Simulation summary

The (010) face of AgCuAl in #11 (thickness t = 4.4 Å) was studied in optPBE-vdW (remark: doubtful), where its DOS near EF (about ±0.2 eV) equals 0.569 states/eV per atom.